{"compound": "TlAgV2O6", "space_group": "C2/c", "method": "DFT (r2SCAN)", "G-modulus [GPa]": 13.7, "elastic modulus [GPa]": 37.3, "Poisson coefficient": 0.36, "crystal density [g/cc]": 5.45, "B [GPa]": 43.3, "universal elastic anisotropy index": 1.1}
{"compound": "AlCuLa", "space_group": "C2/m", "method": "DFT (r2SCAN)", "electronic DOS at the Fermi energy [per eV per atom]": 0.67}
{"compound": "In4ZnPt", "space_group": "P4/mmm", "method": "DFT (r2SCAN)", "unscreened plasma frequency [eV]": 6.86, "√⟨v_F²⟩ [×10⁵ m/s]": 11.2, "product of electrical resistivity ρ and carrier mean free path λ [×10⁻¹⁶ Ω m²]": 12.3}
{"compound": "TiAgAl", "space_group": "Imma", "method": "DFT (r2SCAN)", "electric field gradient V_zz at Al [×10²¹ V/m²]": -0.35, "electric field gradient asymmetry η at the aluminum nucleus": 0.23, "magnitude of e²qQ/h at the Al site [MHz]": 1.25, "highest-frequency Al NQR line [MHz]": 0.370}
{"compound": "MoFeAs", "space_group": "Pnma", "method": "DFT (r2SCAN)", "Bader volume averaged over Mo sites [Å^3]": 14.5, "Bader volume averaged over Fe sites [Å^3]": 10.7, "Bader volume averaged over As sites [Å^3]": 15.5}
{"compound": "VOF2 (vanadium(IV) oxyfluoride)", "space_group": "P3_1", "method": "r2SCAN+U", "closest V–O contact distance [Å]": 1.62, "closest V–F contact distance [Å]": 1.90}
{"compound": "RuFe4Ta5", "space_group": "P4/mmm", "method": "DFT (r2SCAN)", "C_abs/V of a small sphere in water (400–700 nm) [μm²/μm³]": 10, "C_abs/V of a small sphere in water (700–1350 nm) [μm²/μm³]": 4.6}
{"compound": "CuSe6Cl2", "space_group": "P-1", "method": "r2SCAN+rVV10", "magnetic moment [μB per atom]": 0.00}
{"compound": "Fe11VLa", "space_group": "Imm2", "method": "DFT (r2SCAN)", "electric field gradient V_zz at La [×10²¹ V/m²]": 9.48, "electric field gradient asymmetry η at the lanthanum nucleus": 0.40, "magnitude of e²qQ/h at the La site [MHz]": 47.2, "highest-frequency La NQR line [MHz]": 9.95, "electric field gradient V_zz at V [×10²¹ V/m²]": -2.42, "electric field gradient asymmetry η at the vanadium nucleus": 0.63}
{"compound": "BiRhY", "space_group": "F-43m", "method": "DFT (r2SCAN)", "wavelength at the reflectance minimum [nm]": 570, "reflectivity at the dip wavelength [%]": 32}
{"compound": "Pa2K2Se5", "space_group": "Cmce", "method": "r2SCAN+rVV10", "average net Bader charge per K atom [e]": 0.80, "average net Bader charge per Pa atom [e]": 2.02, "average net Bader charge per Se atom [e]": -1.13}
{"compound": "GaAg3Mg2", "space_group": "P2/m", "method": "DFT (r2SCAN)", "wavelength at the reflectance minimum [nm]": 740, "reflectivity at the dip wavelength [%]": 69}
{"compound": "wurtzstannite MnCu2GeS4", "method": "DFT (r2SCAN)", "Pugh's ductility index (B/G)": 2.61, "longitudinal speed of sound [km s⁻¹]": 5.28, "transverse sound velocity [km s⁻¹]": 2.66, "average sound velocity [km s⁻¹]": 2.98, "T_D [K]": 333, "κ_ph,min [W m⁻¹ K⁻¹]": 0.83}
{"compound": "ZrLa2CaO6", "space_group": "R-3", "method": "DFT (r2SCAN)", "elastic stiffness constant C11 [GPa]": 226, "elastic stiffness constant C12 [GPa]": 101, "elastic stiffness constant C13 [GPa]": 42.1, "elastic stiffness constant C33 [GPa]": 149, "elastic stiffness constant C44 [GPa]": 49.8, "elastic stiffness constant C14 [GPa]": 1.5}
{"compound": "Ga4AgBa2Si3", "space_group": "P-4m2", "method": "DFT (r2SCAN)", "number of 5p electrons per barium atom in filled states": 5.9, "Ba 5p-band center vs. E_F (occupied states) [eV]": -13.82, "number of 4d electrons per silver atom in filled states": 9.8, "Ag 4d-band center vs. E_F (occupied states) [eV]": -5.21, "number of 4s electrons per gallium atom in filled states": 1.3, "Ga 4s-band center vs. E_F (occupied states) [eV]": -6.51}
{"compound": "Al7Cr", "space_group": "Fm-3m", "method": "DFT (r2SCAN)", "imaginary part of the interband dielectric function at 0.5 eV": 152, "imaginary part of the interband dielectric function at 0.75 eV": 83, "imaginary part of the interband dielectric function at 1 eV": 58, "imaginary part of the interband dielectric function at 1.25 eV": 45, "imaginary part of the interband dielectric function at 1.5 eV": 40, "imaginary part of the interband dielectric function at 2 eV": 41}
{"compound": "Al3Cu2NiTi2Hf", "space_group": "Amm2", "method": "DFT (r2SCAN)", "ρλ figure of merit along the worst transport axis [×10⁻¹⁶ Ω m²]": 49.9}
{"compound": "Ir12Mn3Cr", "space_group": "P4/mmm", "method": "DFT (r2SCAN)", "volume [Å³ per atom]": 13.9}
{"compound": "RbAuO", "space_group": "I4/mmm", "method": "DFT (r2SCAN)", "r²SCAN energy gap without spin-orbit interaction [eV]": 1.79}
{"compound": "Yb2SI2", "space_group": "R-3m", "method": "r2SCAN+rVV10", "magnitude of e²qQ/h at the I site [MHz]": 103, "highest-frequency I NQR line [MHz]": 30.9}
{"compound": "NiCrCl6", "space_group": "P-31m", "method": "r2SCAN+U+rVV10", "unscreened intraband plasma energy [eV]": 1.43, "smallest eigenvalue of the unscreened plasma frequency tensor [eV]": 1.19, "lowest bulk plasmon energy [eV]": 0.96, "transparency bandwidth above the plasmon resonance [eV]": 0.00, "solar absorptance at zero transmittance [%]": 86, "visible light transmittance of a 10 nm film [%]": 92}
{"compound": "Hf4Al3C6", "space_group": "P63/mmc", "method": "DFT (r2SCAN)", "CIE L*": 64, "colour parameter a*": -9, "CIELAB b* (+ yellow, − blue)": -5, "chroma in the CIE L*a*b* colour space": 10}
{"compound": "ZnZr4C3", "space_group": "P6_3/mmc", "method": "DFT (r2SCAN)", "Fermi-level DOS projected onto Zr 4d orbitals (per eV per Zr atom)": 0.42, "Fermi-level DOS projected onto Zn 3d orbitals (per eV per Zn atom)": 0.012, "Fermi-level DOS projected onto C 2p orbitals (per eV per C atom)": 0.086}
{"compound": "TiCoRbSe3", "space_group": "P2_1/m", "method": "DFT (r2SCAN)", "largest spin magnetic moment in an atom-centered sphere [μ_B]": 1.85}
{"compound": "Pd4NbMg", "space_group": "C2/m", "method": "DFT (r2SCAN)", "imaginary part of the interband dielectric function at 3 eV": 19, "imaginary part of the interband dielectric function at 5 eV": 6.1}
{"compound": "VNiRbO4", "space_group": "R-3", "method": "r2SCAN+U", "volume [Å³ per atom]": 15.6}
{"compound": "HfFe4Zn8", "space_group": "I4/mmm", "method": "DFT (r2SCAN)", "Bader volume averaged over Hf sites [Å^3]": 15.8, "Bader volume averaged over Fe sites [Å^3]": 12.9, "Bader volume averaged over Zn sites [Å^3]": 14.3}
{"compound": "ScCu2Zn2", "space_group": "I4/mmm", "method": "DFT (r2SCAN)", "C_abs/V of a small sphere in water (400–700 nm) [μm²/μm³]": 23, "C_abs/V of a small sphere in water (700–1350 nm) [μm²/μm³]": 2.8}
{"compound": "Al2Te3 (dialuminum tritelluride)", "space_group": "Cc", "method": "r2SCAN+rVV10", "calculated energy band gap [eV]": 1.78, "lab value": "Al2Te3 (hexagonal, P63mc): band gap 2.3 eV"}
{"compound": "FeMnLa2O6", "space_group": "P-1", "method": "r2SCAN+U", "effective hole mass 22° away from the [1−1−1] direction [m_e]": 3.4, "effective hole mass 21° away from the [1−11] direction [m_e]": 4.9, "effective hole mass 3° away from the [11−1] direction [m_e]": 23}
{"compound": "WLa2O6", "space_group": "P2_12_12_1", "method": "DFT (r2SCAN)", "elastic stiffness constant C44 [GPa]": 42.0, "elastic stiffness constant C55 [GPa]": 48.0, "elastic stiffness constant C66 [GPa]": 55.6}
{"compound": "PdIrRe6", "space_group": "P-6m2", "method": "DFT (r2SCAN)", "electric field gradient V_zz at Pd [×10²¹ V/m²]": -2.48, "electric field gradient asymmetry η at the palladium nucleus": 0.00, "magnitude of e²qQ/h at the Pd site [MHz]": 39.6, "highest-frequency Pd NQR line [MHz]": 11.9}